Computed values

GaAl4N5 (Imm2) by SG4 → energy of formation -1.20 eV per atom
MnCo2AgN (P4/mmm) by DFT (PBEsol) → energy of formation -0.04 eV per atom
Hf2Zr2CN3 (Pmmm) by DFT (r2SCAN) → energy of formation -1.80 eV per atom
Mg2BeCd3Te6 (P3m1) by PET-OMat-S (machine-learned potential) → energy of formation -0.53 eV per atom
EuZn3In (I4mm) by DFT (r2SCAN) → energy of formation -0.32 eV per atom
Hg2Mn3S2Te3 (R3m) by DFT (PBEsol) (remark: not the ground state) → energy of formation -0.05 eV per atom
Ag3BiTe4 (C2/m) by hybrid DFT (HSE06) (remark: doubtful: it includes the strain energy of another functional's geometry) → energy of formation -0.09 eV per atom
Ga2PSb (Pmc21) by DFT (r2SCAN) → energy of formation -0.32 eV per atom
Y5Pb2O12 (C2/m) by DFT (r2SCAN) → energy of formation -2.77 eV per atom
Ta2Pd3Ru3Si4 (I4/mmm) by vdW-DF-cx → energy of formation -0.40 eV per atom
MgLi2SbS4 (I-42m) by vdW-DF3-opt1 → energy of formation -0.99 eV per atom
SrCoZn6 (P4/mmm) by PET-OMat-S (machine-learned potential) → energy of formation -0.06 eV per atom